Formula & Space group & System & Functional & Remark & Resonant frequency of phonon–defect scattering [THz] \\
\hline
4H-SiC & P6$_3$mc, hexagonal & Si-site Ge, 4H phase, neutral defect on the Si h site & PBEsol (partly with r²SCAN force constants) + T-matrix & not checked against measurements & 6.0 \\